Simulation summary

Task: estimate the PET-MAD-S 1.6 (machine-learned potential) result for ordered PbS₀.₂₅Se₀.₅Te₀.₂₅ (P4/mmm, no. 123) (under biaxial strain of -1% in the (001) plane).
Answer: energy relative to the unstrained cell 2.346 meV/atom and mean in-plane stress, positive in tension -1.273 GPa

Q: What does r2SCAN meta-GGA give for AlBP₂ (Pmn2₁, no. 31) (uniaxial strain ε = +1.6% along [001])?
A: The energy relative to the unstrained cell is 2.720 meV/atom and the uniaxial stress, positive in tension is 3.518 GPa.

Q: What does PET-OMat-S (machine-learned potential) give for Ba₄Hf₃O₁₀ (I4/mmm, no. 139) (under +1.5% shear between [100] and [001])?
A: The energy relative to the unstrained cell is 0.707 meV/atom and the shear stress is 0.961 GPa.

Q: What does EAM (force field) give for FePtNi10 (C2/m) (-1.6% uniaxial strain along [010])?
A: The energy relative to the unstrained cell is 0.944 meV/atom and the uniaxial stress, positive in tension is -1.659 GPa.

Q: What does DFT (PBEsol) give for OSb₂Sr₄ (I4mm, no. 107) (under biaxial strain of -1.2% in the (001) plane)?
A: The energy relative to the unstrained cell is 2.553 meV/atom and the mean in-plane stress, positive in tension is -1.171 GPa.

Task: estimate the DFT-LDA result for Li2O (Fm-3m) (-4.5% biaxial strain in the (110) plane, other dimensions held).
Answer: energy relative to the unstrained cell 25.61 meV/atom and mean in-plane stress, positive in tension -13.31 GPa

Q: What does r2SCAN meta-GGA give for magnesium aluminate spinel (+2% strain along the [110] axis, no transverse cell relaxation)?
A: The energy relative to the unstrained cell is 4.286 meV/atom and the uniaxial stress, positive in tension is 7.157 GPa.

Task: estimate the PET-OMat-S (machine-learned potential) result for ordered Sn₀.₅Ge₀.₅S₀.₂₅Te₀.₇₅ (R3m, no. 160) (under biaxial strain of +3% in the (0001) plane).
Answer: energy relative to the unstrained cell 8.976 meV/atom and mean in-plane stress, positive in tension 1.642 GPa

Q: What does MACE-MPA-0 (machine-learned potential) give for Ag₂GeHgTe₄ (I4̄, no. 82) (under biaxial strain of -1.5% in the (001) plane)?
A: The energy relative to the unstrained cell is 1.407 meV/atom and the mean in-plane stress, positive in tension is -0.440 GPa.

Q: What does r2SCAN+SOC give for ordered PbCdS₁.₅Te₀.₅ (Pm, no. 6) (+4.5% strain along the [010] axis, no transverse cell relaxation)?
A: The energy relative to the unstrained cell is 9.727 meV/atom and the uniaxial stress, positive in tension is 2.222 GPa.

Q: What does MACE-MPA-0 (machine-learned potential) give for ordered In₀.₅Al₀.₅As₀.₅Sb₀.₅ (Pmm2, no. 25) (uniaxial strain ε = +1.2% along [010])?
A: The energy relative to the unstrained cell is 0.798 meV/atom and the uniaxial stress, positive in tension is 0.729 GPa.

Q: What does Buckingham (force field) give for brookite (titanium dioxide) (uniaxial strain ε = +1.6% along [001])?
A: The energy relative to the unstrained cell is 1.687 meV/atom and the uniaxial stress, positive in tension is 3.212 GPa.

Q: What does PET-OMat-S+D3(BJ) (machine-learned potential) give for ZrS3 (P21/m) (+3% uniaxial strain along [010], other dimensions held)?
A: The energy relative to the unstrained cell is 7.945 meV/atom and the uniaxial stress, positive in tension is 4.096 GPa.

Task: estimate the DFT (PBEsol) result for O₆Pb₃Sn (R3̄, no. 148) (uniaxial strain ε = -1% along [112̄0]).
Answer: energy relative to the unstrained cell 0.583 meV/atom and uniaxial stress, positive in tension -1.278 GPa

Q: What does GAM give for CdHgSTe (Pmm2) (-0.8% biaxial strain in the (001) plane)?
A: The energy relative to the unstrained cell is 0.692 meV/atom and the mean in-plane stress, positive in tension is -0.321 GPa.

Q: What does SevenNet-l3i5 (machine-learned potential) give for Zn2Ga3AlO8 (R-3m) (+1.5% biaxial strain in the (0001) plane)?
A: The energy relative to the unstrained cell is 5.115 meV/atom and the mean in-plane stress, positive in tension is 5.078 GPa.

Q: What does r2SCAN+D3(BJ) give for Se₆Ti₂Zr (R3̄, no. 148) ((0001) biaxial strain, ε_∥ = +4.5%, ε_⊥ = 0)?
A: The energy relative to the unstrained cell is 38.80 meV/atom and the mean in-plane stress, positive in tension is 5.539 GPa.

Q: What does PET-OMat-S (machine-learned potential) give for GaNiTa (F4̄3m, no. 216) ((001) biaxial strain, ε_∥ = +2%, ε_⊥ = 0)?
A: The energy relative to the unstrained cell is 14.29 meV/atom and the mean in-plane stress, positive in tension is 6.956 GPa.

Task: estimate the PET-OMat-S (machine-learned potential) result for silicon ditelluride (I4̄2d, no. 122) (uniaxial strain ε = +0.8% along [001]).
Answer: energy relative to the unstrained cell 0.064 meV/atom and uniaxial stress, positive in tension 0.072 GPa

Q: What does DFT (PBEsol) give for wurtzite MgSe (P63mc) (-2.4% biaxial strain in the (10-10) plane)?
A: The energy relative to the unstrained cell is 5.823 meV/atom and the mean in-plane stress, positive in tension is -1.456 GPa.

Q: What does HSE06 hybrid DFT give for HfNNb₂ (P4/nmm, no. 129) (under biaxial strain of +3% in the (001) plane)?
A: The energy relative to the unstrained cell is 22.37 meV/atom and the mean in-plane stress, positive in tension is 7.981 GPa.

Q: What does DFT (PBEsol) give for Si₅Sn (I4̄m2, no. 119) (uniaxial strain ε = +3.6% along [110])?
A: The energy relative to the unstrained cell is 9.084 meV/atom and the uniaxial stress, positive in tension is 3.723 GPa.

Task: estimate the DFT-LDA result for CaMg2H6 (P4/mmm) (+0.8% biaxial strain in the (110) plane).
Answer: energy relative to the unstrained cell 0.424 meV/atom and mean in-plane stress, positive in tension 0.902 GPa

Q: What does r2SCAN meta-GGA give for ilmenite-type lithium niobate (R3̄, no. 148) ((0001) biaxial strain, ε_∥ = +1%, ε_⊥ = 0)?
A: The energy relative to the unstrained cell is 2.288 meV/atom and the mean in-plane stress, positive in tension is 3.229 GPa.

Q: What does LCBOP (force field) give for cubic diamond (carbon) (uniaxial strain ε = -2.4% along [111])?
A: The energy relative to the unstrained cell is 13.76 meV/atom and the uniaxial stress, positive in tension is -34.34 GPa.

Q: What does OFR2 give for hafnium silicate (I4₁/amd, no. 141) (under biaxial strain of -1% in the (100) plane)?
A: The energy relative to the unstrained cell is 4.116 meV/atom and the mean in-plane stress, positive in tension is -5.961 GPa.

Q: What does PET-OMat-S+D3(BJ) (machine-learned potential) give for ordered Ga₀.₆₂₅Al₀.₃₇₅Te₀.₁₂₅Se₀.₈₇₅ (P3m1, no. 156) (under biaxial strain of -1.5% in the (0001) plane)?
A: The energy relative to the unstrained cell is 3.876 meV/atom and the mean in-plane stress, positive in tension is -1.697 GPa.

Q: What does DFT (PBEsol) give for barium disulfide (Immm, no. 71) ((010) biaxial strain, ε_∥ = +3.6%, ε_⊥ = 0)?
A: The energy relative to the unstrained cell is 17.69 meV/atom and the mean in-plane stress, positive in tension is 2.520 GPa.

Task: estimate the HSE06 hybrid DFT result for Cu₂GeHgSSeTe₂ (Cm, no. 8) (uniaxial strain ε = -1.2% along [001]).
Answer: energy relative to the unstrained cell 0.783 meV/atom and uniaxial stress, positive in tension -0.803 GPa

Task: estimate the PBEsol+D3(BJ) result for γ-Ge3N4 (Fd-3m) (+3% uniaxial strain along [111], other dimensions held).
Answer: energy relative to the unstrained cell 14.09 meV/atom and uniaxial stress, positive in tension 15.41 GPa

Task: estimate the TPSS result for In2BP3 (I-4m2) (+3% uniaxial strain along [001], other dimensions held).
Answer: energy relative to the unstrained cell 7.843 meV/atom and uniaxial stress, positive in tension 4.288 GPa

Task: estimate the r2SCAN+D3(BJ) result for monoclinic indium monoselenide (under +3.38% shear between [010] and [100]).
Answer: energy relative to the unstrained cell 2.366 meV/atom and shear stress 0.832 GPa